formula, case, functional, electron affinity [eV]
GeAsSe, nanosheet, DFT-PBEsol, 3.8